Computed values

formula & method & remark & result & expt. \\
\hline
copper(001) on a hafnium oxide (001) (tetragonal zirconia structure) substrate & r²SCAN+rVV10 & this method failed a lab check: a work of adhesion's change between two substrates & reversible work per unit area to separate the interface into two free surfaces 0.99 J m-2; adhesion energy W$_{ad}$ (capped at twice the metal's surface energy) 0.99 J m-2; Young–Dupré contact angle 121 deg & - \\
C49 zirconium disilicide (001)/monoclinic zirconia(110) & r²SCAN+rVV10 & this method failed a lab check: work of separation & work per unit area to separate the interface into two free surfaces 1.43 J m-2 & - \\
silver(111) on a silicon carbide (11$\bar{2}$0) (4H structure) substrate & r²SCAN+rVV10 & this method failed its lab check & reversible work per unit area to separate the interface into two free surfaces 1.79 J m-2; adhesion energy W$_{ad}$ (capped at twice the metal's surface energy) 1.79 J m-2; Young–Dupré contact angle 64 deg & Ag on SiC: work of adhesion = 0.232 J/m² (ceramic, 1283 K, liquid metal, carburated reaction-bonded SiC, sessile drop contact angle) \\
orthorhombic barium titanate (100)/cubic lithium chloride (100) & r²SCAN+rVV10 & - & work per unit area to separate the interface into two free surfaces 0.64 J m-2; shortest film–substrate distance 1.99 Å; interfacial dipole energy -0.71 eV & - \\
vanadium(110) on a tantalum pentoxide (110) (B-type pentoxide structure) substrate & r²SCAN+rVV10 & this method failed a lab check: a work of adhesion's change between two substrates & reversible work per unit area to separate the interface into two free surfaces 2.58 J m-2; adhesion energy W$_{ad}$ (capped at twice the metal's surface energy) 2.58 J m-2; Young–Dupré contact angle 97 deg & - \\
Pnma SrY2O4(001) on P42/mnm MnF2(100) & r²SCAN+rVV10 & - & work per unit area to separate the interface into two free surfaces 1.06 J m-2; shortest film–substrate distance 2.04 Å; interfacial dipole energy -1.03 eV & - \\
hexagonal titanium(10$\bar{1}$0)/rhombohedral Ba$_3$W$_2$O$_9$(11$\bar{2}$0) & r²SCAN+rVV10 & this method failed a lab check: work of separation & work per unit area to separate the interface into two free surfaces 1.78 J m-2 & - \\
fcc silver(111)/monoclinic copper germanium sulfide (010) & r²SCAN+rVV10 & this method failed a lab check: work of separation & work per unit area to separate the interface into two free surfaces 1.22 J m-2 & - \\
trigonal CaCd$_2$P$_2$(10$\bar{1}$1)/tetragonal strontium disulfide (100) & r²SCAN+rVV10 & - & work per unit area to separate the interface into two free surfaces 0.62 J m-2; shortest film–substrate distance 2.54 Å; interfacial dipole energy 0.07 eV & - \\
orthorhombic dimolybdenum carbide (010)/cubic lead telluride (111) & r²SCAN+rVV10 & this method failed a lab check: work of separation & work per unit area to separate the interface into two free surfaces 1.73 J m-2 & - \\
copper(111) on a lanthanum phosphate (001) (monazite structure) substrate & r²SCAN+rVV10 & this method failed a lab check: a work of adhesion's change between two substrates & reversible work per unit area to separate the interface into two free surfaces 0.70 J m-2; adhesion energy W$_{ad}$ (capped at twice the metal's surface energy) 0.70 J m-2; Young–Dupré contact angle 129 deg & - \\
β-WP$_2$(021)/cubic zinc sulfide (110) & r²SCAN+rVV10 & this method failed a lab check: work of separation & work per unit area to separate the interface into two free surfaces 0.61 J m-2 & - \\